DFT results

DFT-r2SCAN gives a (013) slab of WNiB2 in No. 51 (spin-unpolarized) a surface energy of 2.6 J/m².
DFT-PBEsol predicts that the (111) surface of Nb12AlGe2Te in Fm-3 (another cut) has a surface energy of 1.9 J/m².